First-principles data

* Ga4Ru2Y3 (space group C2/m, monoclinic): r²SCAN absorptive part of the interband relative permittivity at 3 eV 11, absorptive part of the interband relative permittivity at 5 eV 7.4
* La4AsP2Te (space group P2/m): r2SCAN+rVV10 absorptive part of the interband relative permittivity at 0.5 eV 2.9, absorptive part of the interband relative permittivity at 0.75 eV 0.57, absorptive part of the interband relative permittivity at 1 eV 0.34, absorptive part of the interband relative permittivity at 1.25 eV 0.92, absorptive part of the interband relative permittivity at 1.5 eV 2.3, absorptive part of the interband relative permittivity at 2 eV 6.0
* Nb5Ta7 (space group Cmmm, orthorhombic): r²SCAN absorptive part of the interband relative permittivity at 3 eV 18, absorptive part of the interband relative permittivity at 5 eV 19
* Au7Cu2Pd2 (space group Immm, orthorhombic): r²SCAN absorptive part of the interband relative permittivity at 0.5 eV 71, absorptive part of the interband relative permittivity at 0.75 eV 23, absorptive part of the interband relative permittivity at 1 eV 13, absorptive part of the interband relative permittivity at 1.25 eV 12, absorptive part of the interband relative permittivity at 1.5 eV 13, absorptive part of the interband relative permittivity at 2 eV 14
* Co2MgLaGe2 (space group P4mm, tetragonal): r²SCAN absorptive part of the interband relative permittivity at 0.5 eV 30, absorptive part of the interband relative permittivity at 0.75 eV 32, absorptive part of the interband relative permittivity at 1 eV 21, absorptive part of the interband relative permittivity at 1.25 eV 16, absorptive part of the interband relative permittivity at 1.5 eV 14, absorptive part of the interband relative permittivity at 2 eV 16
* Tc2C (space group P63/mmc, hexagonal): r²SCAN absorptive part of the interband relative permittivity at 3 eV 32, absorptive part of the interband relative permittivity at 5 eV 14
* Ru2HfSn (space group P4/mmm): r²SCAN absorptive part of the interband relative permittivity at 0.5 eV 51, absorptive part of the interband relative permittivity at 0.75 eV 30, absorptive part of the interband relative permittivity at 1 eV 21, absorptive part of the interband relative permittivity at 1.25 eV 21, absorptive part of the interband relative permittivity at 1.5 eV 18, absorptive part of the interband relative permittivity at 2 eV 16
* half-Heusler PdMgSb: r²SCAN absorptive part of the interband relative permittivity at 3 eV 6.2, absorptive part of the interband relative permittivity at 5 eV 7.3
* PdCoTe4 (space group C2/m, monoclinic): r2SCAN+rVV10 absorptive part of the interband relative permittivity at 0.5 eV 49, absorptive part of the interband relative permittivity at 0.75 eV 44, absorptive part of the interband relative permittivity at 1 eV 36, absorptive part of the interband relative permittivity at 1.25 eV 32, absorptive part of the interband relative permittivity at 1.5 eV 30, absorptive part of the interband relative permittivity at 2 eV 23
* ZnPd9Ta2 (space group P4/mmm, tetragonal): r²SCAN absorptive part of the interband relative permittivity at 3 eV 22, absorptive part of the interband relative permittivity at 5 eV 7.2
* AgPt2Mg2Sc5 (space group P4/mbm, tetragonal): r²SCAN absorptive part of the interband relative permittivity at 0.5 eV 82, absorptive part of the interband relative permittivity at 0.75 eV 48, absorptive part of the interband relative permittivity at 1 eV 32, absorptive part of the interband relative permittivity at 1.25 eV 25, absorptive part of the interband relative permittivity at 1.5 eV 19, absorptive part of the interband relative permittivity at 2 eV 15
* AlPdIrMn (space group I-4m2, tetragonal): r²SCAN absorptive part of the interband relative permittivity at 0.5 eV 8.6, absorptive part of the interband relative permittivity at 0.75 eV 28, absorptive part of the interband relative permittivity at 1 eV 41, absorptive part of the interband relative permittivity at 1.25 eV 49, absorptive part of the interband relative permittivity at 1.5 eV 37, absorptive part of the interband relative permittivity at 2 eV 29
* HfZr6Ti2 (space group P6/mmm): r²SCAN absorptive part of the interband relative permittivity at 3 eV 18, absorptive part of the interband relative permittivity at 5 eV 7.2
* AlRhNiZr (space group F-43m, cubic): r²SCAN absorptive part of the interband relative permittivity at 0.5 eV 141, absorptive part of the interband relative permittivity at 0.75 eV 69, absorptive part of the interband relative permittivity at 1 eV 45, absorptive part of the interband relative permittivity at 1.25 eV 18, absorptive part of the interband relative permittivity at 1.5 eV 14, absorptive part of the interband relative permittivity at 2 eV 13
* La4AsTeSe2 (space group P2/m, monoclinic): r2SCAN+rVV10 absorptive part of the interband relative permittivity at 3 eV 3.9, absorptive part of the interband relative permittivity at 5 eV 8.5
* Bi2YBa3O9 (space group P-3m1, trigonal): r²SCAN absorptive part of the interband relative permittivity at 3 eV 2.3, absorptive part of the interband relative permittivity at 5 eV 1.1